Co3Cu4(1 0 0) surface (I4mm), slab thickness = 5.0 Å; MEAM (force field) (remark: doubtful: the cells may differ in a second way, such as a distortion that only some of them made, so their differences needn't come from the stated change); E_surf: 1.54 J/m²
V2In (I4/mmm); r2SCAN meta-GGA; V/N: 15.9 A^3/atom
MgZrIrAl (F-43m), Ga dopant on an Al site, doped with 12.5% gallium; DD-r²SCANH; calculated width of the largest electronic gap close to E_F: 1.364 eV; calculated gap between the highest occupied and lowest unoccupied levels: 1.364 eV
Y4Ga2SnGe3 (Cm); MACE-MPA-0 (machine-learned potential); v_t (polycrystal): 2.361 km/s; Debye temperature derived from elastic moduli: 275.9 K